| formula | symmetry | method | result |
|---|---|---|---|
| Ba1 Mg1 Pt1 | No. 129 | DFT (r2SCAN) | imaginary part of the interband dielectric function at 0.5 eV 33; imaginary part of the interband dielectric function at 0.75 eV 31; imaginary part of the interband dielectric function at 1 eV 43; imaginary part of the interband dielectric function at 1.25 eV 33; imaginary part of the interband dielectric function at 1.5 eV 19; imaginary part of the interband dielectric function at 2 eV 11 |
| Se1 Sn2 Te1 | No. 160 | r2SCAN+rVV10 | imaginary part of the interband dielectric function at 3 eV 21; imaginary part of the interband dielectric function at 5 eV 7.8 |
| Ru1 Sc3 | No. 62 | DFT (r2SCAN) | imaginary part of the interband dielectric function at 3 eV 17; imaginary part of the interband dielectric function at 5 eV 6.1 |
| Ag1 Ga4 Y5 | No. 123 | DFT (r2SCAN) | imaginary part of the interband dielectric function at 0.5 eV 29; imaginary part of the interband dielectric function at 0.75 eV 27; imaginary part of the interband dielectric function at 1 eV 35; imaginary part of the interband dielectric function at 1.25 eV 44; imaginary part of the interband dielectric function at 1.5 eV 35; imaginary part of the interband dielectric function at 2 eV 26 |